Simulation summary

Measurements on unstrained SiC (phase not stated) find an electron mass of 0.6 m_e (mean value). Calculations on 8H-silicon carbide (-1.6% (11-20) biaxial strain) with mBJ yield a CBM effective mass of 0.41 mₑ.
Calculations on C5H5N3O (P-1, no. 2) with r2SCAN+D3(BJ) yield a CBM effective mass of 2.19 mₑ.
With HISS, we obtain for LiNb13O33 (C2/m) (+1.5% shear strain between [100] and [010]) (remark: doubtful: the cells may differ in a second way, such as a distortion that only some of them made, so their differences needn't come from the stated change) a CBM effective mass of 0.86 mₑ.
With DFT (LDA), we obtain for C2N4O4S3 (C2/c, no. 15) (-1% (001) biaxial strain) a CBM effective mass of 3.10 mₑ.
With revTPSS, we obtain for K2NiF4-type Ca2GeO4 (I4/mmm) (-0.75% biaxial strain in the (001) plane) a CBM effective mass of 0.40 mₑ.
With DFT-PBEsol, we obtain for Mg5BeSSe5 (R3, no. 146) a CBM effective mass of 0.20 mₑ.
With DFT (LDA), we obtain for CaSiCl6 (Fm-3m, no. 225) a CBM effective mass of 0.42 mₑ.
Calculations on CuGaTi2S6 (R3, no. 146) with DFT-r2SCAN yield a CBM effective mass of 0.72 mₑ.